rutile SnO2 (P4_2/mnm, No. 136), (001) slab, 9.6 Å film / PBEsol / ionization potential 6.59 eV [experiment: SnO2 (P42/mnm): ionisation energy 7.9 eV (valence band maximum relative to vacuum)]
orthorhombic SrTaNO2 (Pmc2_1, No. 26), (010) slab, 11.5 Å film / PBEsol / average nearest-neighbor distance 2.028 angstrom / slab thickness between the outermost nuclei 10.57 angstrom / min. internuclear distance 1.789 angstrom
triclinic NaLiAg8Cl10 (P-1, No. 2) / MACE-MPA-0 (machine-learned potential) / aggregate shear-wave velocity VS 1.121 km s⁻¹ / θD from elastic constants 135.4 K
monoclinic ordered In0.75Ga0.25N (Pm, No. 6) / GFN1-xTB (tight binding) / G_VRH 33.22 GPa / modulus of elasticity (Hill average) 87.76 GPa / ν (Hill average) 0.321 / Vickers hardness (empirical model) 5.016 GPa / aggregate compressional wave velocity VP 4.559 km s⁻¹ / aggregate shear-wave velocity VS 2.342 km s⁻¹
LiNbO3, (10-11) film, about 9 Å thick / PBE / ionization potential 7.32 eV
hexagonal In2GaAlO6 (P-6m2, No. 187), Cd replacing In, 1 in 6 / PBE / lattice parameter along the a axis 3.340 angstrom / c lattice constant 12.13 angstrom / average bond length at the dopant site (6 nearest neighbors) 2.302 angstrom / relative change in volume per atom 0.763 %
tetragonal Cs2NaBiF6 (P4/mmm, No. 123), neutral F vacancy (6-fold site), 30-atom cell, from the pure elements / SevenNet-0 (machine-learned potential) / E_f 3.14 eV
trigonal ordered GaSe0.875S0.125 (P3m1, No. 156) / HSE06@PBE / computed largest energy gap near the Fermi level 1.541 eV / computed energy of the lowest unoccupied state relative to the highest occupied state 1.541 eV
rock-salt BaO / PBE+D3(BJ) / G_VRH 42.35 GPa / modulus of elasticity (Hill average) 106.1 GPa / C11 134.5 GPa / C12 39.85 GPa / C44 39.34 GPa / ν (Hill average) 0.252 [experiment: shear modulus 36 GPa (298 K), C11 126 GPa, C12 48.1 GPa (single crystal, 293 K, ultrasonic), C44 34 GPa (NaCl structure), Poisson's ratio 0.297 (rock salt, 298 K, adiabatic, Hill average of single-crystal constants, ultrasonic pulse)]
orthorhombic Co2NiSi6 (Immm, No. 71), neutral Si vacancy (4-fold site), 36-atom cell, from the pure elements / PET-OMat-S (machine-learned potential) / E_f 1.81 eV
triclinic NbMoAs4 (P1, No. 1) / LDA / DOS within ~0.4 eV of EF 0.409 states/eV per atom
orthorhombic CoCuSi2 (Pmn2_1, No. 31) / PBE / DOS within ~0.2 eV of EF 0.351 states/eV per atom
monoclinic MnCu5 (P2/m, No. 10), (001) slab, 12.7 Å film / PBE / γ_surf 1.26 J m-2
zabuyelite (Li2CO3) (C2/c), (001) surface, 8.7 Å film / PBE / average nearest-neighbor distance 1.495 angstrom / slab thickness between the outermost nuclei 6.217 angstrom / min. internuclear distance 1.288 angstrom
monoclinic In2Ga2AlSb3As2 (Cm, No. 8) / MACE-MPA-0 (machine-learned potential) / ΔHf -0.20 eV per atom
tetragonal ZnAl2Se4 (I-4, No. 82) / PBE / C44 33.50 GPa / ν (Hill average) 0.239 / aggregate compressional wave velocity VP 4.116 km s⁻¹ / aggregate shear-wave velocity VS 2.410 km s⁻¹ / θD from elastic constants 272.7 K